Crystal & Space group & Theory & Mean density of states in a window of roughly ±0.4 eV centred on E$_F$ [states/eV per atom] \\
\hline
Al$_5$Ru$_2$Co$_2$Pt & C2/m & BEEF-vdW & 0.919 \\
NbHfCN & P4mm & r2SCAN meta-GGA & 0.337 \\